Calculated properties

r²SCAN+rVV10 predicts that ScRbCl₄ (Pbcn) has a m_e* of 30.00 m₀. r²SCAN+rVV10 predicts that C₁₆H₂₀O₃S (Cc) has a m_e* of 4.10 m₀. r2SCAN gives OsTl₂Cl₂F₄ (C2/m) a m_e* of 30.00 m₀. r²SCAN+U predicts that Sr₆ScCrB₆O₁₈ (R3̄) has a m_e* of 8.00 m₀. r²SCAN+rVV10 predicts that RbTl2ErBr6 (R3) has a m_e* of 1.20 m₀. r2SCAN gives BaO₂ (Pnma) a m_e* of 1.80 m₀. r²SCAN+rVV10 predicts that Cu₂TlAsBr₆ (R3̄) has a m_e* of 0.54 m₀. r²SCAN+rVV10 gives SnSbS₂Br (P2₁/m) a m_e* of 0.34 m₀. r²SCAN+rVV10 predicts that C₂₆H₁₀F₂N₄Se₂ (P1̄) has a m_e* of 1.90 m₀. r²SCAN+U predicts that CaMn2HfO6 (R3) has a m_e* of 2.10 m₀. r2SCAN gives Ga₂BaGeS₆ (P1) a m_e* of 1.20 m₀. r²SCAN+rVV10 predicts that PuLi₂CsBr₆ (R3) has a m_e* of 46.00 m₀. r2SCAN predicts that AlMgLiH₆ (P321) has a m_e* of 0.42 m₀. r²SCAN+rVV10 gives PtLi₂I₆ (R3̄) a m_e* of 1.40 m₀. r²SCAN+rVV10 predicts that C₂H₇AgN₆O (P2₁/c) has a m_e* of 3.10 m₀. r2SCAN predicts that La3Y5O12 (P1) has a m_e* of 0.67 m₀.